First-principles data

* NaLaAuSb in No. 216, fixed NaLaAuBi cell: HSEsol calculated energy band gap 0.45 eV
* Ru2CuAl3 in P4/mmm: PBEsol in-plane ρ0 × λ (⊥ c) 10.39 10⁻¹⁶ Ω m², (ρλ)_c 22.78 10⁻¹⁶ Ω m², Poisson's ratio (Voigt–Reuss–Hill average) 0.261, longitudinal wave velocity of the polycrystalline aggregate 6.600 km s⁻¹, aggregate shear-wave velocity VS 3.752 km s⁻¹, Debye temperature from elastic constants 526.5 K